Calculated properties

formula; space group; case; method; remark; result; observed
ordered Ga0.5Al0.5P; #156; (11-20) surface, 5.8 Å film; PET-MAD-S 1.6+D3(BJ) (machine-learned potential); -; surface energy per unit area 1.07 J m⁻²; -
lutetium mononitride; -; (001) surface slab, about 10 Å thick; DFT-r2SCAN; -; electron affinity (EA) 2.72 eV; -
MoRuSi; #216; (110) surface, 8.1 Å film; DFT-PBEsol; -; surface energy per unit area 2.69 J m⁻²; -
zirconium disilicide; #63; (001) surface, 7.3 Å film; DFT-PBE; -; WF 4.04 eV; ZrSi2 (Cmcm): work function 3.9 eV
anti-ThCr2Si2-type La2BiO2; -; (100) surface, 8.2 Å film; RPBE+D3; doubtful: it includes the strain energy of another functional's geometry; surface energy per unit area 0.93 J m⁻²; -
tetragonal hafnia; -; (100) surface, 8.9 Å film; r2SCAN+D3(BJ); -; electron affinity (EA) 1.56 eV; HfO2 (phase not stated): electron affinity 2.7 eV
Hf2Zr2CN3; #160; (11-20) surface, 6.4 Å film; DFT-PBEsol; -; "mean nearest-neighbour (NN) spacing 2.143 Å; slab thickness d between the centres of the outermost atoms 4.830 Å; minimum atomic pair distance r_min 2.107 Å"; -
ordered Sc0.6In0.4N; #12; titanium on the scandium site (site 1 of 2), 11.1% Ti; SCAN; -; "total magnetic moment per cell 0.991 μB; largest atomic spin magnetic moment 0.621 μB"; -
LiBiCl4; #12; -; DFT (LDA); -; ΔEf -1.47 eV/atom; -
MgCdZnO3; #156; neutral cadmium vacancy, 24-atom cell; DFT-PBEsol; -; "average nearest-neighbor outward relaxation at the defect site 0.094 Å; largest displacement of a host atom 0.105 Å"; -
RhCo; P63/mmc; (10-10) surface, 4.5 Å film; vdW-DF2; -; "density of states N(E) averaged over approximately EF ± 0.2 eV 1.377 states/eV per atom; near-EF spin polarization -37.15 %; largest atomic spin magnetic moment 1.931 μB"; -
wurtzite InSb; P63mc; (10-10) surface, 15.9 Å film; DFT-HSE06; -; IP 4.86 eV; InSb (F-43m): ionisation energy 4.8 eV (sum of gap and electron affinity)
CsErSe3S; #39; -; HSE06+D3(BJ)-ATM; not the ground state; largest atomic spin magnetic moment 2.997 μB; -
YPb2VO6; #38; -; PET-OMat-S (machine-learned potential); without LO-TO splitting; highest phonon wavenumber at q = 0 (without LO–TO splitting) 821 cm⁻¹; -
rock-salt ZrC; Fm-3m; -; DFT-PBE; -; "crystal density 6.561 g cm⁻³; mean nearest-neighbour (NN) spacing 2.355 Å; average distance from C to its 6 nearest neighbors 2.355 Å"; density 6730 kg/m³
Ga3ScAl2N6; #157; -; DFT-PBE; -; "C13 97.56 GPa; C33 289.6 GPa; C44 84.77 GPa; Poisson's ratio (Hill) 0.276"; -